Computed values

According to hybrid DFT (HSE06), Ga2O3 in Ia-3 has a lowest optical phonon at the zone centre (negative if imaginary) of 145.2 cm⁻¹. According to DFT (r2SCAN), rhombohedral barium bismuth oxide (+1.12% shear, axes [1-100] and [0001]) (remark: doubtful: the cells may differ in a second way, such as a distortion that only some of them made, so their differences needn't come from the stated change) has a lowest optical phonon at the zone centre (negative if imaginary) of 45.21 cm⁻¹. At the DFT (LDA) level, tetradymite (Bi2Te2S) in R-3m ([11-20] axis strained by -3%, remaining dimensions unchanged) shows a lowest optical phonon at the zone centre (negative if imaginary) of 43.42 cm⁻¹. At the GFN1-xTB (tight binding) level, InAl5P6 in C222 shows a lowest optical phonon at the zone centre (negative if imaginary) of 77.92 cm⁻¹.